Simulation summary

| Crystal | Symmetry | Case | Functional | Remark | Result |
|---|---|---|---|---|---|
| hexagonal Ni2Rh3Hf3B | P-62m | neutral Hf-on-Rh antisite defect, relative to the pure elements, supercell of 27 atoms | LDA | doubtful: it includes the strain energy of another functional's geometry | formation energy 1.48 eV |
| orthorhombic Ag2CaGeS4 (100) surface | I222 | slab thickness = 16.9 Å | r2SCAN | - | electron affinity (EA) 4.49 eV |